The mean line of the regular Si atoms inside the amorphous Si4O5N2 in a stack of Si₄O₅N₂ on (001) silicon was studied in r2SCAN ΔSCF on HSE06 geometries (remark: one small model of the interface; includes this model's interface dipole), where its core-level Si 2p binding energy (from the valence band maximum of Si, calibrated to one measured line) equals 103.06 eV.
The reaction [C5H14NSi]* + SiH(NMe2)3 → NMe2* + [C5H14NSi]SiH(NMe2)2* (SiH(NMe2)3 = tris(dimethylamino)silane) at a full inhibitor layer of (dimethylamino)trimethylsilane (bound by SiMe3(NMe2) → SiC5H14N* + ½ H2; 2.0 per nm²) on bare W(110) (1.48 nm² cell) was studied in r2SCAN+rVV10 (remark: not checked against measurements; from a constrained structure, not a true saddle), where its transition-state energy (relative to the separated reactants) equals 3.50 eV and its activation barrier (from the adsorbed state) equals 4.12 eV.
Zn/Ta co-substituted wurtzite GaN with cation-site fractions of 33.3% Zn and 16.7% Ta (0 GPa, one Ga₂₄Zn₁₆Ta₈N₄₈ quasirandom supercell, spatially uniform +P to −P switching through P6_3/mmc) was studied in r²SCAN (remark: not checked against measurements), where its switching barrier equals 220.4 meV per formula unit, its energy of the reversed state relative to the start, with the dopants left in place equals -7.0 meV per formula unit and its spontaneous polarization (half the charge switched along c) equals 120.9 μC/cm².
Within ωB97M-V/C-PCM//B3LYP-D4, the aqueous cleavage of the Si-Si bond of SiH3-SiH3 (a cluster model of silicon) by water (helped by NH3) (3 additional explicit water molecules, 1 M etchant, associative mechanism) (remark: this method missed its lab check) is found to have a Gibbs energy barrier at 25 °C (largest rise from the reactants or any minimum reached first) of 83.6 kJ/mol and a log10 of the Eyring rate per bond in s⁻¹ (25 °C, 1 mol/L of etchant) of -1.9.
Within r2SCAN+rVV10, a freestanding (101)-oriented Hf₀.₅Zr₀.₅O₂ thin film 6 cation layers thick, cut from the ferroelectric orthorhombic Pca2_1 phase ([001] polar axis, Hf and Zr on alternating atomic planes, adsorption of 3 H₂O per face plus transfer of 1 H⁺ from the positive to the negative face in each 37 Å² cell) (remark: not checked against measurements; sensitive to the arrangement of H; the k-mesh can miss a band edge) is found to have an ionisation energy (polarization's positive face) of 6.86 eV, an ionisation energy (polarization's negative face) of 5.60 eV, an electron affinity (polarization's positive face) of 2.30 eV, an electron affinity (polarization's negative face) of 1.04 eV and a calculated band gap (counting any surface states) of 4.56 eV.
gaseous nPrSH⁺ (doublet, cation of: 1-propanethiol) was studied in ωB97X-D3(BJ), where its highest Hirshfeld spin population on one CH2 group equals 0.10 and its Hirshfeld spin population on the SH group equals 0.85.
one Ta atom on free-standing monolayer 1H-MoS2 with O in place of one S of the upper face was studied in r2SCAN+rVV10 (remark: this method missed its lab check; a lower state that displaces an atom of the sheet isn't counted), where its binding energy (at its deepest site, against the free atom, positive if bound) equals 4.97 eV, its energy relative to bulk Ta (at its deepest site) equals 3.33 eV and its energy relative to an adatom on the pristine sheet (at its deepest site) equals -1.85 eV.
polar orthorhombic (Pca21) Hf0.5Zr0.5O2 with Te on 6.25% of the cation sites (stress-free, one quasi-random Hf15Zr15Te2O64 cell) was studied in r2SCAN+rVV10, where its effective coordination number of Te equals 4.5, its mean bond length of Te equals 2.059 Å, its effective coordination number of Hf equals 6.8, its mean bond length of Hf equals 2.135 Å, its effective coordination number of Zr equals 6.8 and its mean bond length of Zr equals 2.148 Å.
gas-phase negative ion formation via e⁻ + GeF₃Br → GeF₂Br + F⁻ was studied in CCSD(T)//ωB97X-D3(BJ) (remark: not checked against measurements), where its thermochemical threshold energy at 0 K equals 1.97 eV.
Within CCSD(T)//PBE0-D3(BJ), the gas-phase reaction InCl2(NMe2) → InHCl2 + MeN=CH2 (remark: not checked against measurements) is found to have a reaction enthalpy at 298 K of 94.4 kJ/mol.
Mg_Ga in GaN (charge -1, atom: N with 3 Ga at 1.91 Å and 1 Mg at 2.03 Å, 2.0 Å from the defect) was studied in r2SCAN ΔSCF (remark: such values missed their lab check), where its core-level N 1s binding-energy shift (relative to the perfect crystal) equals -1.02 eV, its initial-state part of the N 1s shift (relative to the perfect crystal) equals -1.15 eV and its final-state (screening) part of the N 1s shift (relative to the perfect crystal) equals 0.13 eV.
a free-standing (101) slab of tetragonal (P42/nmc) HfO₂ with 6 cation layers (indexed on a 3.6 × 3.6 × 5.2 Å cell, 1×2 cell, bare, doped with 2 La for Hf and 1 O vacancy per 89 Å² cell, dopants in the middle layers) was studied in LDA on r2SCAN+rVV10 geometries (remark: not checked against measurements; the doped film is only metastable), where its solution energy (taking up hexagonal La2O3 and giving off monoclinic HfO2) equals 0.099 eV per La and its magnitude of the change on doping in the vacuum-level step equals 0.10 eV.